Computed values

When m-phase ZrO2 (P21/c) containing gallium at 12.5% and niobium at 12.5% of all cations (stress-free, Zr24Ga4Nb4O64 SQS supercell, one configuration) is calculated with r2SCAN, the one third of the trace of the static dielectric tensor at fixed strain is 22.0, the minimum principal value of the static relative permittivity tensor at fixed strain is 18.2, the intermediate principal value of the clamped static dielectric tensor is 22.7 and the largest eigenvalue of the static dielectric tensor at fixed strain is 25.2.
When polar orthorhombic (Pca21) ZrO2 (film orientation (001), biaxial strain ε = -1%) is calculated with LDA (remark: not checked against measurements), the one third of the trace of the static dielectric tensor at fixed strain is 23.8, the out-of-plane static relative permittivity of the film, strain-clamped is 25.1, the orientationally averaged ε_∞ is 5.50, the static relative permittivity ε_r along the long axis a at constant strain is 20.6, the static dielectric constant along b at fixed strain is 25.6 and the clamped static relative permittivity along the polar axis c is 25.1.
We ran r2SCAN+rVV10 on ZrO2, tetragonal, S.G. P42/nmc, 12.5% of cation sites occupied by Ce (epitaxial constraint: polar phase (111), biaxial strain 0%, orientation of lowest energy for this phase, 1 SQS, Zr28Ce4O64) (remark: this method missed its lab check) and found that its one third of the trace of the static dielectric tensor at fixed strain is 47.2, its zero-frequency out-of-plane permittivity, strain-clamped, with the fourfold axis roughly 55° from the film normal is 47.0, its minimum principal value of the static relative permittivity tensor at fixed strain is 20.6, its intermediate principal value of the clamped static dielectric tensor is 59.1 and its largest eigenvalue of the static dielectric tensor at fixed strain is 61.9.
We ran LDA on Pca2₁ Hf0.5Zr0.5O2 with 6.25% Mg on cation sites, compensated by vacancies on 3.12% of O sites ((111) film, equibiaxial strain +2%, one SQS realization, cell contents Hf15Zr15Mg2O62) (remark: not checked against measurements) and found that its one third of the trace of the static dielectric tensor at fixed strain is 26.3, its out-of-plane static relative permittivity of the film, strain-clamped is 26.6, its orientationally averaged ε_∞ is 5.17, its static relative permittivity ε_r along the long axis a at constant strain is 21.8, its static dielectric constant along b at fixed strain is 27.0 and its clamped static relative permittivity along the polar axis c is 30.2.
When polar orthorhombic (space group No. 29) ZrO2 with Al on 6.25% of cation sites, compensating V_O on 1.56% and uncompensated V_O on 1.56% of O sites (stress-free, Zr30Al2O62 SQS supercell, one configuration) is calculated with r2SCAN+rVV10 (remark: not checked against measurements), the one third of the trace of the static dielectric tensor at fixed strain is 27.3, the orientationally averaged ε_∞ is 5.17, the static relative permittivity ε_r along the long axis a at constant strain is 21.6, the static dielectric constant along b at fixed strain is 27.3 and the clamped static relative permittivity along the polar axis c is 33.1.
When Pca2₁ ZrO2 with 3.12% Ba on cation sites, compensated by vacancies on 1.56% of O sites ((111) film, equibiaxial strain -3%, one SQS realization, cell contents Zr31BaO63) is calculated with LDA (remark: not checked against measurements), the one third of the trace of the static dielectric tensor at fixed strain is 24.0, the out-of-plane static relative permittivity of the film, strain-clamped is 25.3, the orientationally averaged ε_∞ is 5.50, the static relative permittivity ε_r along the long axis a at constant strain is 20.1, the static dielectric constant along b at fixed strain is 23.7 and the clamped static relative permittivity along the polar axis c is 28.2.
We ran r2SCAN+rVV10 with PBEsol's Born charges and ε∞ on perovskite (SrTiO3)_4 containing 1 substitutional Hf at Ti positions (P4 phase, (001) film epitaxially constrained to the LaNiO3 lattice, pseudocubic axes a ≤ b, single domain at constant strain and 0 K) (remark: this method missed its lab check; for one orientation of the dopants; the cell is polar, so this may be a frozen ferroelectric's response; omits the quantum motion that keeps real SrTiO3 non-polar) and found that its mean static relative permittivity is 48.4, its out-of-plane static dielectric constant is 39.9, its static dielectric constant ε_0 in the a direction is 52.6, its b-axis static dielectric constant is 52.6 and its static dielectric constant along c is 39.9.
When tetragonal (P42/nmc) ZrO2 with Y on 6.25% of the cation sites and compensating vacancies on 1.56% of the O sites (clamped to the polar phase's (111) plane at +1% biaxial strain, in its own lowest orientation, one quasi-random Zr30Y2O63 cell) is calculated with LDA (remark: the same calculation in r2SCAN+rVV10 missed its lab check), the one third of the trace of the static dielectric tensor at fixed strain is 37.9, the zero-frequency out-of-plane permittivity, strain-clamped, with the fourfold axis roughly 55° from the film normal is 30.5, the minimum principal value of the static relative permittivity tensor at fixed strain is 21.9, the intermediate principal value of the clamped static dielectric tensor is 39.2 and the largest eigenvalue of the static dielectric tensor at fixed strain is 52.6.
When monoclinic (P21/c) ZrO2 with La on 12.5% of cation sites and F on 6.25% of anion sites (stress-free, Zr28La4O60F4 SQS supercell, one configuration) is calculated with r2SCAN+rVV10, the one third of the trace of the static dielectric tensor at fixed strain is 20.8, the minimum principal value of the static relative permittivity tensor at fixed strain is 18.6, the intermediate principal value of the clamped static dielectric tensor is 20.5 and the largest eigenvalue of the static dielectric tensor at fixed strain is 23.2.
When perovskite SrTiO3 with 2 Al for Ti and 1 O vacancy in 4 formula units (lowest arrangement found, stress-free, space group P4/mmm, pseudocubic axes a ≤ b ≤ c, single domain at 0 K and fixed strain) is calculated with LDA (remark: the same calculation in r2SCAN+rVV10 missed its lab check; omits the quantum motion that keeps real SrTiO3 non-polar), the mean static relative permittivity is 42.8, the static dielectric constant ε_0 in the a direction is 33.3, the b-axis static dielectric constant is 33.3 and the static dielectric constant along c is 61.7.
When ZrO2:Ce (Pca2₁, Ce on 6.25% of cation sites) ((111) film, equibiaxial strain -2%, one SQS realization, cell contents Zr30Ce2O64) is calculated with r2SCAN (remark: not checked against measurements), the one third of the trace of the static dielectric tensor at fixed strain is 26.2, the out-of-plane static relative permittivity of the film, strain-clamped is 27.6, the orientationally averaged ε_∞ is 5.17, the static relative permittivity ε_r along the long axis a at constant strain is 21.9, the static dielectric constant along b at fixed strain is 27.2 and the clamped static relative permittivity along the polar axis c is 29.5.
When Hf0.5Zr0.5O2 with the monoclinic P21/c structure and 25% cationic substitution by Ge (stress-free, Hf12Zr12Ge8O64 SQS supercell, one configuration) is calculated with HSE06 (remark: the monoclinic phase is strongly distorted), the one third of the trace of the static dielectric tensor at fixed strain is 20.1, the minimum principal value of the static relative permittivity tensor at fixed strain is 15.6, the intermediate principal value of the clamped static dielectric tensor is 19.9 and the largest eigenvalue of the static dielectric tensor at fixed strain is 24.8.
When N-doped monoclinic Hf0.5Zr0.5O2 (P21/c) with N on 9.38% of anion sites and charge-compensating vacancies on 4.69% of O sites (stress-free, Hf16Zr16O55N6 SQS supercell, one configuration) is calculated with r2SCAN, the one third of the trace of the static dielectric tensor at fixed strain is 19.2, the minimum principal value of the static relative permittivity tensor at fixed strain is 16.5, the intermediate principal value of the clamped static dielectric tensor is 20.0 and the largest eigenvalue of the static dielectric tensor at fixed strain is 21.1.
We ran LDA on ZrO2 in the tetragonal P42/nmc structure with Gd replacing 6.25% of the cations, charge-balanced by vacancies on 1.56% of the O sites (epitaxial constraint: polar phase (111), biaxial strain -1%, orientation of lowest energy for this phase, 1 SQS, Zr30Gd2O63) (remark: the same calculation in r2SCAN+rVV10 missed its lab check) and found that its one third of the trace of the static dielectric tensor at fixed strain is 35.8, its zero-frequency out-of-plane permittivity, strain-clamped, with the fourfold axis roughly 55° from the film normal is 37.8, its minimum principal value of the static relative permittivity tensor at fixed strain is 23.9, its intermediate principal value of the clamped static dielectric tensor is 37.1 and its largest eigenvalue of the static dielectric tensor at fixed strain is 46.4.
We ran r2SCAN+rVV10 on Pca2₁ Hf0.5Zr0.5O2 with 18.8% La on cation sites, compensated by vacancies on 4.69% of O sites (stress-free, Hf13Zr13La6O61 SQS supercell, one configuration) (remark: the polar phase is strongly distorted) and found that its one third of the trace of the static dielectric tensor at fixed strain is 25.7, its static relative permittivity ε_r along the long axis a at constant strain is 25.4, its static dielectric constant along b at fixed strain is 24.9 and its clamped static relative permittivity along the polar axis c is 26.8.
We ran r2SCAN+rVV10 on Pca2₁ HfO2 with 3.12% Ca on cation sites, compensated by vacancies on 1.56% of O sites ((111) film, equibiaxial strain 0%, one SQS realization, cell contents Hf31CaO63) (remark: not checked against measurements) and found that its one third of the trace of the static dielectric tensor at fixed strain is 20.9, its out-of-plane static relative permittivity of the film, strain-clamped is 21.2, its orientationally averaged ε_∞ is 4.67, its static relative permittivity ε_r along the long axis a at constant strain is 18.7, its static dielectric constant along b at fixed strain is 22.2 and its clamped static relative permittivity along the polar axis c is 21.8.
When strontium-doped ZrO2, monoclinic P21/c polymorph, 3.12% cation-site substitution, 1.56% of O sites vacant as compensation (stress-free, Zr31SrO63 SQS supercell, one configuration) is calculated with HSE06, the one third of the trace of the static dielectric tensor at fixed strain is 19.5, the minimum principal value of the static relative permittivity tensor at fixed strain is 16.6, the intermediate principal value of the clamped static dielectric tensor is 20.3 and the largest eigenvalue of the static dielectric tensor at fixed strain is 21.5.
We ran LDA on Ti-site co-substituted CaTiO3 perovskite (1 Ga + 1 Nb, 8-f.u. cell) (lowest-energy configuration found, zero stress, space group P1, pseudocubic axes a ≤ b ≤ c, single-domain response at 0 K and constant strain) (remark: the same calculation in r2SCAN+rVV10 missed its lab check; functionals disagree on how polar it is; the cell is polar, so this may be a frozen ferroelectric's response; r2SCAN+rVV10 overestimates undoped CaTiO3's permittivity) and found that its mean static relative permittivity is 183, its static dielectric constant ε_0 in the a direction is 182, its b-axis static dielectric constant is 174 and its static dielectric constant along c is 192.
When Pca2₁ HfO2 with 6.25% Gd on cation sites, compensated by vacancies on 1.56% of O sites ((111) film, equibiaxial strain -2%, one SQS realization, cell contents Hf30Gd2O63) is calculated with r2SCAN (remark: not checked against measurements), the one third of the trace of the static dielectric tensor at fixed strain is 20.9, the out-of-plane static relative permittivity of the film, strain-clamped is 22.2, the orientationally averaged ε_∞ is 4.67, the static relative permittivity ε_r along the long axis a at constant strain is 18.5, the static dielectric constant along b at fixed strain is 22.1 and the clamped static relative permittivity along the polar axis c is 22.1.
When polar orthorhombic (Pca21) HfO2 with Te on 6.25% of the cation sites (stress-free, one quasi-random Hf30Te2O64 cell) is calculated with LDA, the one third of the trace of the static dielectric tensor at fixed strain is 22.6, the static relative permittivity ε_r along the long axis a at constant strain is 20.9, the static dielectric constant along b at fixed strain is 24.9 and the clamped static relative permittivity along the polar axis c is 21.9.
We ran r2SCAN on monoclinic (P21/c) Hf0.75Zr0.25O2 with Sr on 6.25% of the cation sites and compensating vacancies on 3.12% of the O sites (stress-free, one quasi-random Hf23Zr7Sr2O62 cell) and found that its one third of the trace of the static dielectric tensor at fixed strain is 18.4, its minimum principal value of the static relative permittivity tensor at fixed strain is 15.6, its intermediate principal value of the clamped static dielectric tensor is 19.6 and its largest eigenvalue of the static dielectric tensor at fixed strain is 20.2.
When polar orthorhombic (Pca21) HfO2 ((011) film at 0% biaxial strain) is calculated with r2SCAN (remark: not checked against measurements), the one third of the trace of the static dielectric tensor at fixed strain is 21.6, the out-of-plane static relative permittivity of the film, strain-clamped is 22.8, the orientationally averaged ε_∞ is 4.71, the static relative permittivity ε_r along the long axis a at constant strain is 19.2, the static dielectric constant along b at fixed strain is 23.7 and the clamped static relative permittivity along the polar axis c is 22.0.
When t-ZrO2 (space group P42/nmc) co-doped with 6.25% Al and 6.25% Gd on cation sites plus 3.12% compensating V_O per O site (stress-free, Zr28Al2Gd2O62 SQS supercell, one configuration) is calculated with HSE06 (remark: the same calculation in r2SCAN+rVV10 missed its lab check), the one third of the trace of the static dielectric tensor at fixed strain is 33.5, the minimum principal value of the static relative permittivity tensor at fixed strain is 28.2, the intermediate principal value of the clamped static dielectric tensor is 30.7 and the largest eigenvalue of the static dielectric tensor at fixed strain is 41.4.
When a rocksalt MgO/BeO (111) superlattice (2 and 1 cation planes in turn, stress-free, space group P1, pseudocubic axes a ≤ b ≤ c, single domain at 0 K and fixed strain) is calculated with PBEsol (remark: not checked against measurements; the rock-salt cell is probably only metastable; the rock-salt cell is far from its ideal form; functionals give different space groups; r2SCAN+rVV10 misses the rise in permittivity seen in real (Be,Mg)O films), the mean static relative permittivity is 9.38, the static dielectric constant perpendicular to the layers is 9.83, the static dielectric constant ε_0 in the a direction is 9.38, the b-axis static dielectric constant is 9.45 and the static dielectric constant along c is 9.31.
When polar orthorhombic (Pca21) Hf0.5Zr0.5O2 ((111) film, equibiaxial strain +2%, one SQS realization, cell contents Hf16Zr16O64) is calculated with LDA (remark: not checked against measurements), the one third of the trace of the static dielectric tensor at fixed strain is 24.9, the out-of-plane static relative permittivity of the film, strain-clamped is 23.6, the orientationally averaged ε_∞ is 5.32, the static relative permittivity ε_r along the long axis a at constant strain is 21.4, the static dielectric constant along b at fixed strain is 27.6 and the clamped static relative permittivity along the polar axis c is 25.8.
We ran LDA on a (001) superlattice of rutile TiO2 and SnO2 (7 and 1 cation planes in turn, stress-free, space group Pmna, the ideal rutile cell's axes a ≤ b, single domain at 0 K and fixed strain) (remark: the same calculation in r2SCAN+rVV10 missed its lab check; undoped rutile TiO2 comes out much too soft) and found that its mean static relative permittivity is 213, its static dielectric constant perpendicular to the layers is 197, its static dielectric constant ε_0 in the a direction is 221, its b-axis static dielectric constant is 221 and its static dielectric constant along c is 197.
We ran r2SCAN on Sc- and P-codoped o-HfO2 (Pca2₁), Sc at 9.38% and P at 9.38% of the cation sublattice (stress-free, Hf26Sc3P3O64 SQS supercell, one configuration) and found that its one third of the trace of the static dielectric tensor at fixed strain is 21.7, its static relative permittivity ε_r along the long axis a at constant strain is 19.2, its static dielectric constant along b at fixed strain is 21.3 and its clamped static relative permittivity along the polar axis c is 24.6.
We ran LDA on tetragonal (P42/nmc) Hf0.5Zr0.5O2 with Ti on 6.25% of the cation sites (clamped to the polar phase's (001) plane at -1% biaxial strain, in its own lowest orientation, one quasi-random Hf15Zr15Ti2O64 cell) (remark: the same calculation in r2SCAN+rVV10 missed its lab check; functionals disagree widely) and found that its one third of the trace of the static dielectric tensor at fixed strain is 49.5, its strain-clamped static relative permittivity normal to the film, fourfold axis perpendicular to the film normal is 68.4, its minimum principal value of the static relative permittivity tensor at fixed strain is 19.7, its intermediate principal value of the clamped static dielectric tensor is 50.9 and its largest eigenvalue of the static dielectric tensor at fixed strain is 77.8.
We ran LDA on HfO2 with the monoclinic P21/c structure and 6.25% cationic substitution by Ti (epitaxial constraint: polar phase (001), biaxial strain -2%, orientation of lowest energy for this phase, 1 SQS, Hf30Ti2O64) (remark: not checked against measurements) and found that its one third of the trace of the static dielectric tensor at fixed strain is 17.7, its static ε^S_33 in the film frame, long axis along the normal and twofold axis in the plane is 14.8, its orientationally averaged ε_∞ is 5.17, its minimum principal value of the static relative permittivity tensor at fixed strain is 14.4, its intermediate principal value of the clamped static dielectric tensor is 18.7 and its largest eigenvalue of the static dielectric tensor at fixed strain is 19.9.
We ran r2SCAN+rVV10 on aluminum-doped HfO2, monoclinic P21/c polymorph, 6.25% cation-site substitution, 1.56% of O sites vacant as compensation (epitaxial constraint: polar phase (111), biaxial strain +3%, orientation of lowest energy for this phase, 1 SQS, Hf30Al2O63) (remark: not checked against measurements) and found that its one third of the trace of the static dielectric tensor at fixed strain is 20.3, its static κ normal to the film at fixed strain, with the long axis about 55° and the 2-fold axis about 55° off the film normal and the normal in the obtuse angle is 17.8, its orientationally averaged ε_∞ is 4.59, its minimum principal value of the static relative permittivity tensor at fixed strain is 15.8, its intermediate principal value of the clamped static dielectric tensor is 18.7 and its largest eigenvalue of the static dielectric tensor at fixed strain is 26.2.
When t-HfO2 (space group P42/nmc) co-doped with 12.5% La and 6.25% Ge on cation sites plus 3.12% compensating V_O per O site (stress-free, Hf26La4Ge2O62 SQS supercell, one configuration) is calculated with HSE06 (remark: the same calculation in r2SCAN+rVV10 missed its lab check; the tetragonal cell is distorted, and is tetragonal only on average), the one third of the trace of the static dielectric tensor at fixed strain is 26.3, the minimum principal value of the static relative permittivity tensor at fixed strain is 22.2, the intermediate principal value of the clamped static dielectric tensor is 24.6 and the largest eigenvalue of the static dielectric tensor at fixed strain is 31.9.
When rutile TiO2 with 1 Ba for Ti and 2 F for O in 16 formula units (lowest arrangement found, stress-free, space group P1, the ideal rutile cell's axes a ≤ b, single domain at 0 K and fixed strain) is calculated with LDA (remark: the same calculation in r2SCAN+rVV10 missed its lab check; the rutile cell is partly reconstructed; the rutile cell can't hold a distortion that may lower it; the cell is polar, so this may be a frozen ferroelectric's response; undoped rutile TiO2 comes out much too soft), the mean static relative permittivity is 148, the static dielectric constant ε_0 in the a direction is 98.5, the b-axis static dielectric constant is 92.3 and the static dielectric constant along c is 253.